Computed values

Formula  Theory  Result
ZnCdSe (Zn content 18.75%)/Cd<sub>0.5</sub>Mg<sub>0.5</sub>S<sub>0.4375</sub>Se<sub>0.5625</sub> heterostructure, pseudomorphic on InP(001)  HSE06 + spin-orbit coupling  conduction band lineup (Cd<sub>0.5</sub>Mg<sub>0.5</sub>S<sub>0.4375</sub>Se<sub>0.5625</sub> measured from Zn<sub>0.1875</sub>Cd<sub>0.8125</sub>Se) 0.515 eV; valence band lineup (Zn<sub>0.1875</sub>Cd<sub>0.8125</sub>Se measured from Cd<sub>0.5</sub>Mg<sub>0.5</sub>S<sub>0.4375</sub>Se<sub>0.5625</sub>) 0.637 eV; calculated E<sub>g</sub>(Zn<sub>0.1875</sub>Cd<sub>0.8125</sub>Se) 1.46 eV; calculated E<sub>g</sub>(Cd<sub>0.5</sub>Mg<sub>0.5</sub>S<sub>0.4375</sub>Se<sub>0.5625</sub>) 2.61 eV
HfS2 on Bi2Se3  HSE06 with r2SCAN's spin-orbit shift  calculated E<sub>g</sub>(Bi<sub>2</sub>Se<sub>3</sub>) 0.915 eV; calculated E<sub>g</sub>(HfS<sub>2</sub>) 2.01 eV